Calculated properties

transition-state theory on rev-vdW-DF2//r2SCAN+rVV10 run on clean TiN(100), reaction MoCl5 → MoCl4* + Cl* at a full inhibitor layer of trimethoxy(phenyl)silane (bound by SiPh(OMe)3 → SiC8H11O2* + CH3O*; 1.1 per nm²), in-plane cell area 1.78 nm², pressure of the gas 10 Pa (remark: not checked against measurements; its electronic state is in doubt; with estimated vibrations) finished: Arrhenius activation energy referenced to the adsorbed state at 400 °C = 0.99 eV, log10 of the forward rate constant from the adsorbed state (s⁻¹) at 400 °C = 5.8, log10(k_−1/s⁻¹) for the reverse step at 400 °C = 8.3, log₁₀ of the forward reaction rate per surface site (s⁻¹) at 400 °C, back reaction ignored = 4.1
r²SCAN run on non-crystalline In-Zn oxide of metal composition In:Zn = 2:1, O atom (bonded to 2 In and 1 Zn; to 2 In and 2 Zn without the defect; 3.81 Å from the defect) at an O vacancy (charge +2; the missing O was bonded to 3 In and 1 Zn; nearest metals Zn at 1.9 Å, In at 2.3 Å, In at 2.6 Å, In at 2.7 Å and In at 3.2 Å) (remark: not checked against measurements; a learned potential made the glass; without the cell's charged background, about 0.2 eV higher per unit of positive charge; with the core hole its sign may differ) finished: ΔE_B(O 1s, initial state) with respect to the pristine-film O average = -0.37 eV, initial-state O 1s core-level shift (CLS) from the same atom's binding energy in the pristine structure = -0.66 eV
rev-vdW-DF2 run on Nb lattice-matched in-plane to an Mo(110) substrate (remark: the same calculation in r2SCAN+rVV10 missed its lab check on wetting) finished: energy per atom to add ML 1, referenced to strain-free bulk metal (negative if wetting) = -0.36 eV, formation energy per atom of monolayer 2 relative to the unstrained bulk metal = -0.07 eV, formation energy per atom of monolayer 3 relative to the unstrained bulk metal = 0.03 eV, areal energy cost of depositing the first monolayer from the bulk metal (negative if favorable) = -0.83 J m-2, energy per atom to bury the first monolayer beneath the top substrate layer = 0.15 eV
PBEsol on r2SCAN geometries run on titanium diboride in P6/mmm, point defect W_Ti (remark: not checked against measurements; may not be converged with the cell's size) finished: W impurity formation energy, referenced to bulk W and bulk Ti = 2.01 eV
r2SCAN+rVV10 run on GaEt3 adsorbed on fluorinated bixbyite In2O3(111), with 10.1 F per nm², coverage 0.56 per nm², intact (remark: the gap nearly closes, so it's sensitive to the cell and method; one of several forms of this termination; at best metastable, as a reacted form is lower in r2SCAN+rVV10) finished: length of the shortest adsorbate-to-surface Ga-F bond = 1.90 Å, largest Ga-C bond length change, adsorbed minus free molecule = 0.321 Å, largest change in C-C bond length on adsorption = -0.047 Å, largest C-H bond length change, adsorbed minus free molecule = -0.010 Å
PBEsol ΔSCF on r2SCAN+rVV10 geometries run on Ir(111) with a quarter monolayer of O adsorbed at fcc hollows in a (2×2) pattern, Si atom (in H4NSi3; bonded to H and N, and to O and Ir of the surface) of reacted trisilylamine (split into H4NSi3 (on Ir and O) and 5 × H (on Ir)), adsorbate coverage of 0.98 per nm² (remark: its lab check passed, but had no case like this; other products may be lower) finished: Si 2p3/2 binding energy (referenced to the Fermi level, calibrated to one measured line) = 100.39 eV
RPBE at r2SCAN's lattice run on 4H-carborundum in P6_3mc, nearest-neighbor C_Si–H_i pair, 4H polytype, charge +1, Cs symmetry, local vibrational mode: the 2nd highest of 6 (remark: may lie within the host's longitudinal optical band) finished: ω_harm (96-site cell, 1 k-point) = 1004 cm⁻¹
r²SCAN run on low-density amorphous InGaZnO4 (4.75 g/cm³), O atom (bonded to 2 In and 1 Ga; 3.46 Å from the defect) at interstitial H (charge +1; as a hydroxyl; nearest metals In at 2.6 Å, In at 2.6 Å, In at 3.0 Å, Ga at 3.0 Å and Zn at 3.3 Å) (remark: such values missed their lab check; a learned potential made the glass) finished: ¹⁷O quadrupolar coupling constant C_Q = 5.80 MHz, quadrupolar asymmetry = 0.11
r2SCAN-D4/SMD//B3LYP-D4 run on aqueous oxidation of the Si-H bond of Si(OH)-H on an edge of a ten-atom cage cut from silicon and capped with H, as on a (100) face (a cluster model of silicon) by HO2⁻, 3 more waters included explicitly, 1 mol dm⁻³ etchant, oxidation proceeds stepwise (remark: this method missed its lab check; the change with temperature is unreliable) finished: log10(k_Eyring/s⁻¹) per bond at 80 °C with 1 mol/L etchant = 7.0
rev-vdW-DF2//r2SCAN+rVV10 run on silicon (100) surface in the 2×1 reconstruction with one chlorine atom at each end of every dimer, etch step (*Si)2(*SiCl)SiCl + HF(g) → (*Si)2(*SiCl)SiF + HCl(g) (HF replacing Cl), 1.18 nm² slab model (remark: not checked against measurements) finished: adsorption energy E_ads before reaction (negative = exothermic) = -0.13 eV, relative energy of the separated products (separated reactants = 0) = -0.11 eV, E(adsorbed products) − E(separated reactants) = -0.28 eV, desorption energy E_des of the volatile product = 0.17 eV
r2SCAN+rVV10 with HSE06 band edges run on h-boron nitride in P6_3/mmc, point defect Mg_i (remark: a lower state may be missing; the carriers may be the host's own; an unsure finite-size correction) finished: zero-phonon line energy E_ZPL for capture of a hole by the defect with charge +1 = 3.78 eV, E_rel (h⁺ capture at q = +1) = 1.35 eV, average phonon energy ⟨ħω⟩ for hole trapping at a defect of charge +1 = 99 meV, lower bound on the HR factor for hole capture at charge +1 = 13.7, classical NMP hole-capture barrier (initial charge state +1) = 1.09 eV, emission linewidth at 300 K for hole capture by the +1 charge state = 0.88 eV
HSE run on beta-Ga2O3 in C2/m, F on O's site next to Li on Ga's site, in its lowest form at each charge (remark: not checked against measurements) finished: defect relaxation volume in charge state -1 at E_F = E_VBM = 0.6 Å³, relaxation volume ΔV_rel of the -1 charge state, Fermi energy at the conduction band edge = -6.8 Å³, change in formation energy per unit tensile biaxial strain in the (001) plane for charge state -1 with the Fermi level at the valence band maximum = -4 meV/%, strain coefficient of the formation energy for uniaxial stress along [100], tension positive, charge state q = -1, E_F = VBM = 3 meV/%
optB88-vdW//rev-vdW-DF2 run on AlCl4/θ-CuAl2(001) (Al-terminated) (remark: the same calculation in rev-vdW-DF2 missed its lab check; some starts fell apart, so it may be short-lived) finished: energy of formation from Al(s), HCl(g) and H2(g) = -6.85 eV
r2SCAN+rVV10 run on SiO2 glass with six Si atoms per OH group (represented by Si36O75H6), reaction Si-OH + NH3 → Si-NH2 + H2O of one molecule with one Si-OH bond, one representative site: d(Si–O) = 1.61 Å, ∠Si–O–H = 119°, attacked Si neighbors 4 O, leaving O neighbors 1 H + 1 Si (remark: not checked against measurements; the glass is a bond-switching model) finished: initial-state energy (molecule next to the bond) referenced to the free gas and the bare glass = -0.44 eV
ωB97M-V//ωB97X-D3(BJ) run on gas-phase dissociation WCl5(SMe)⁺ (rearranged) → WCl4(SMe)⁺ + Cl (remark: not checked against measurements) finished: 0 K dissociation energy = 1.69 eV
ωB97X-D3(BJ) run on gaseous Si(OMe)3(OtBu)⁺, doublet, cation of: (tert-butoxy)trimethoxysilane finished: shortest center-to-ligand Si-O distance = 1.597 Å, longest Si(center)–O(ligand) distance = 1.743 Å, min ∠O-Si-O = 100 °, largest O–Si–O bond angle = 117 °
HSE run on hexagonal gallium mononitride, point defect Mg_Ga, lowest-energy configuration for each charge state (remark: not checked against measurements) finished: V_rel (q = 0) = 2.9 Å³
transition-state theory on r2SCAN+rVV10 run on β-Si3N4(0001) with mixed NH2 (6.0 per nm²) and NH (6.0 per nm²) termination, reaction N-H* + Ta(NMe2)5 → N-Ta(NMe2)4* + HNMe2 (first ligand exchange), lateral cell area of 1.50 nm² (remark: this method missed its lab check on barriers) finished: log10 of the rate constant in s⁻¹ from the adsorbed state at 100 °C = -7.1, log10 of the rate constant in s⁻¹ from the adsorbed state at 200 °C = -2.9, log10 of the rate constant in s⁻¹ from the adsorbed state at 300 °C = -0.2, log10 of the rate constant in s⁻¹ from the adsorbed state at 400 °C = 1.6
RPBE//rev-vdW-DF2 run on the reaction AlCl2F* → AlClF* + Cl* on Al/Co-terminated CoAl(110) finished: intrinsic activation energy of the surface step, from the adsorbed reactant = 0.11 eV, transition-state level on the energy profile, with the gas-phase reactant as zero = -1.01 eV
HSE06 on r2SCAN geometries run on non-crystalline In-Zn oxide of metal composition In:Zn = 5:1, In atom (bonded to 5 O; 3.25 Å from the defect) at interstitial H (charge +1; as a hydroxyl; nearest metals In at 2.5 Å, In at 2.7 Å, In at 2.8 Å, In at 2.8 Å and In at 2.9 Å) (remark: such values missed their lab check, which had only other elements; a learned potential made the glass) finished: ¹¹⁵In quadrupole coupling C_Q (eQV_zz/h) = -195 MHz
optB88-vdW//rev-vdW-DF2 run on CH3C(C)CC(CH3)CHO adsorbate on Ru(10-11) (remark: the same calculation in rev-vdW-DF2 missed its lab check) finished: formation energy E_f with respect to gaseous CH4, H2O and H2 = 4.99 eV
transition-state theory on HSE06-D3(BJ)//r2SCAN+rVV10 run on amorphous Al2O3 with 7.2 OH per nm², pentakis(dimethylamido)tantalum adsorbed, 1.11 nm² cell (remark: not checked against measurements; crowded by its periodic images; includes a rearrangement of the surface; one patch of a glass that a learned potential made; the slab has a lower form) finished: Arrhenius E_a for molecular desorption at 250 °C = 1.54 eV, decadic logarithm of the molecular desorption rate constant in s⁻¹ at 150 °C = 3.8, decadic logarithm of the molecular desorption rate constant in s⁻¹ at 250 °C = 7.3, decadic logarithm of the molecular desorption rate constant in s⁻¹ at 350 °C = 9.7, decadic logarithm of the molecular desorption rate constant in s⁻¹ at 450 °C = 11.4
HSE06 ΔSCF on r2SCAN+rVV10 geometries run on bare (100)-oriented germanium surface with asymmetric dimers in a primitive (2×2) pattern, Ge atom (in GeH3; bonded to 3 H, and to Ge of the surface) of reacted GeH4 (split into GeH3 (on Ge) and H (on Ge)), adsorbate coverage of 0.78 per nm² (remark: its lab check passed, but had no case like this; a 3p hole stands in for the 3d one; other products may be lower) finished: Ge 3d5/2 BE (vs. E_vac of the adsorbate-free surface, one-point calibration to experiment) = 34.84 eV, XPS chemical shift of Ge 3d5/2 from the substrate component = 1.02 eV
B3LYP-D4/C-PCM run on the fourth transition state in the aqueous oxidation of the Ge-Si bond of GeH(OH)2-SiH3 (a cluster model of SiGe) by H2O2, 3 further explicit waters, etchant at 1 mol/L, multistep oxidation; at this point: Si-O breaks and 3 H transfers finished: interatomic distance r(Ge-Si) for the bond to the departing group = 4.376 Å, magnitude of the imaginary vibrational frequency = 609 cm⁻¹
ωB97M-V//PBE0-D3(BJ) run on gas-phase reaction BMe2(OH) → BMe2 + OH (remark: not checked against measurements) finished: bond dissociation enthalpy (BDE) at 298 K = 626.6 kJ/mol, free energy change ΔG for the reaction at 298 K, 1 bar = 578 kJ/mol, free energy change ΔG for the reaction at 500 K, 1 bar = 544 kJ/mol, free energy change ΔG for the reaction at 700 K, 1 bar = 509 kJ/mol
r2SCAN+rVV10 run on Ca-Ta codoped zincblende GaN with 33.3% and 16.7% of the cations replaced, respectively, no applied stress, one SQS realization with cell contents Ga24Ca16Ta8N48 finished: effective coordination number of nitrogen = 3.1, average bond length of N = 1.993 Å
scalar-relativistic r2SCAN run on single gas-phase pair of neutral Sn and Ir atoms, most stable electronic state found finished: HOMO energy at 0.9 Å = -4.54 eV, HOMO energy at 1 Å = -5.07 eV, HOMO energy at 1.1 Å = -4.78 eV, HOMO energy at 1.2 Å = -4.31 eV, HOMO energy at 1.3 Å = -3.88 eV, HOMO energy at 1.4 Å = -4.28 eV
r2SCAN+rVV10 on rev-vdW-DF2 geometries run on bare wurtzite ZnO(10-10), ordered monolayer of the thiol C18H38S (R-SH → RS* + H*, R = octadecyl, H* on a surface anion), grafting density 3.98 molecules/nm², 2 per simulation cell (remark: this kind of calculation missed its lab check; such changes were mostly too negative) finished: work function shift relative to the uncoated surface, from the vacuum potential step in the absence of band bending = -0.69 eV
r2SCAN+rVV10 run on Pca2_1 HfO2 with 12.5 cat.% Al filling consecutive cation layers one by one along the a axis and compensating V_O on 3.12% of O sites, Hf28Al4O62 simulation cell under stress-free conditions, homogeneous 180° switching with the roles of the ferroelectric and spacer layers reversed finished: transition-state volume per cation = 34.06 Å³, calculated energy gap (at the transition state) = 4.61 eV
ωB97M-V//ωB97X-D3(BJ) run on gaseous ZrH3, name: zirconium trihydride (remark: a ground state's spin is unsure) finished: energy change on structural relaxation of the anion after vertical electron attachment = -0.12 eV
ωB97X-D3(BJ) run on gaseous GeH(NMe2)2, name: bis(dimethylamido)hydridogermanium finished: germanium–hydrogen distance (centre to ligand) = 1.564 Å, shortest center-to-ligand Ge-N distance = 1.844 Å, longest Ge(center)–N(ligand) distance = 1.854 Å, narrowest H–Ge–N angle = 105 °, θ_max(H–Ge–N) = 106 °, θ_N-Ge-N = 107 °
ωB97X-D3(BJ) run on the gas-phase reaction SiCl(CH3)3 + Si(NH2)(OSiH3)3 → Si(CH3)3(NHSi(OSiH3)3) + HCl, second reactant: a molecular model of an amino group on oxide; surface modeled: silicon oxynitride finished: reaction entropy change ΔS at 298 K and a pressure of 1 bar = -42.7 J/(mol K), reaction zero-point energy change ΔE_ZPE = -9.6 kJ/mol